First-principles data

crystal	space group	system	functional	remark	result
gas-phase dissociative electron attachment e⁻ + Se(NH2)(NHtBu) → Se(NHtBu) + NH2⁻	-	-	CCSD(T)//ωB97X-D3(BJ)	not checked against measurements	Eth (thermochemical, 0 K) 1.52 eV
alpha-quartz GeO2	P3121	F on O's site next to Si on Ge's site, charge 0, spin 1/2, about C1 symmetry, nucleus: O with 2 Ge at 1.74 to 1.77 Å, 1.77 Å from the atom with the most spin	HSE	this charge is never the stable one	atomic p spin population ρp (PAW sphere) 0.092 electrons
one Pt atom adsorbed on the Co(0001) slab with an applied equibiaxial tensile strain of 1.5%	-	-	transition-state theory on RPBE	not checked against measurements	hopping rate per path in the easiest direction at 25 °C 3.3e+09 s⁻¹; hopping rate per path in the easiest direction at 100 °C 1.1e+10 s⁻¹; hopping rate per path in the easiest direction at 250 °C 4.7e+10 s⁻¹
substitutional Y on the Ru site in amorphous Ru₇₀Ta₃₀	-	mean over sites	r²SCAN	not checked against measurements; a learned potential made the glass; only 1 site gave a value; sites were chosen for an easy hop of the host's atom	ΔE‡ for the hop into a neighboring Ru vacancy 0.48 eV
gallia	R3̄c	corundum-type structure, in tension along [10-10], other stresses relaxed	r²SCAN	on a k-mesh that may miss the band edges	calculated energy gap Eg at tensile strain ε = 10% 2.78 eV; calculated energy gap Eg at tensile strain ε = 12.5% 2.62 eV
zinc-blende ZnS	F-43m	Ag on Zn's site, in its lowest form at each charge	HSE	not checked against measurements	donor level (+1/0) above Ev 0.01 eV; pressure coefficient of the (+1/0) charge transition level with respect to the valence band edge -11 meV/GPa; rate of change with pressure of EC − ET for the (+1/0) level 74 meV/GPa
ruthenium monoaluminide	Pm3̄m	C-N pair (interstitial C and interstitial N), CsCl type structure, 108-site supercell	RPBE on rescaled r2SCAN geometries	not checked against measurements	binding energy Eb in the most energetically favorable arrangement identified (positive values indicate attraction) 0.012 eV
gaseous Ru(dmae)2	-	name: bis(2-dimethylaminoethoxo)ruthenium	binary-encounter-Bethe (BEB) theory on G0W0 levels//ωB97X-D3(BJ)	not checked against measurements; a ground state's spin is unsure	electron-impact total ionization cross section (TICS) at 8 eV 0.735 Å²; electron-impact total ionization cross section (TICS) at 10 eV 2.29 Å²; electron-impact total ionization cross section (TICS) at 12 eV 4.44 Å²; electron-impact total ionization cross section (TICS) at 15 eV 8.63 Å²; electron-impact total ionization cross section (TICS) at 20 eV 17.1 Å²; electron-impact total ionization cross section (TICS) at 30 eV 29.3 Å²